Simulation summary

[r2SCAN meta-GGA] BaCrHfO₆ [P1̄, triclinic], NSP calculation: average volume per atom = 14 Å³ per atom
[HSE06 hybrid DFT] Cu2SnO4 [I41/amd]: average volume per atom = 12 Å³ per atom
[r2SCAN meta-GGA] Co3PdCu4Be2 [P4/mmm]: average volume per atom = 11 Å³ per atom
[r2SCAN meta-GGA] SrNb2O5 [Pmmm]: average volume per atom = 13 Å³ per atom
[r2SCAN meta-GGA] PtOF₂ [Cmc2₁, orthorhombic]: average volume per atom = 12 Å³ per atom
[r²SCAN+U] Mo₂O₅ [Cccm, orthorhombic]: average volume per atom = 20 Å³ per atom
[r²SCAN+rVV10] WMo₂O₇ [P6₃, hexagonal]: average volume per atom = 11 Å³ per atom
[r2SCAN meta-GGA] Sr₂Zn₂TiN₄ [Pbcn, orthorhombic]: average volume per atom = 14 Å³ per atom
[r2SCAN meta-GGA] MnSi₂ [Fddd, orthorhombic]: average volume per atom = 12 Å³ per atom
[r2SCAN meta-GGA] TiTa₂N₂ [R3̄m, rhombohedral]: average volume per atom = 12 Å³ per atom
[r2SCAN meta-GGA] Sn₂Ge [C2/m, monoclinic]: average volume per atom = 31 Å³ per atom
[r2SCAN meta-GGA] Mn₇Ir₅ [Pmmm, orthorhombic]: average volume per atom = 14 Å³ per atom
[r2SCAN meta-GGA] cubic SrCrO₃: average volume per atom = 11 Å³ per atom
[r²SCAN+rVV10] PbTiO4 [P4/nbm]: average volume per atom = 11 Å³ per atom
[r2SCAN meta-GGA] Fe₂GeO₅ [P2₁/c, monoclinic]: average volume per atom = 10 Å³ per atom
[r²SCAN+rVV10] HgSnBi₂ [R3̄m, rhombohedral]: average volume per atom = 30 Å³ per atom